compound; space group; case; theory; remark; result
Li on Zr's site in amorphous Cu50Zr50; -; mean over sites; r²SCAN; a learned potential made the glass; "QB(Li) 0.84 e; Bader region volume of the Li atom 3.5 Å3; Li magnetic moment 0 μB; NN distance around Li 2.60 angstrom"
a single Pb adatom on Al(111); -; -; GGA-PBEsol; the same calculation in r2SCAN+rVV10 missed its lab check on barriers; hopping barrier along the easiest diffusion direction 0.024 eV
tetragonal TiAlN2; I41/amd; one Cl atom captured by the N monovacancy, Cl, neighbours 3×Al, 3×Ti, 2×N, cost of the vacancy included, Cl extracted from HCl liberating H2, removed N returned to the pure element; r²SCAN; not checked against measurements; "solution energy without ZPE correction 6.23 eV; heat of solution with zero-point correction 6.25 eV"
Nb substituting for Hf near the a-HfO2/a-SiO2 interface; -; 0.2 Å deep in the a-HfO2 layer measured from interface 2, bonded to 7 O; HSE; "one site in one model; this method missed its lab check"; A_iso(93Nb) of the atom with the highest spin population, q = -3 -116.7 MHz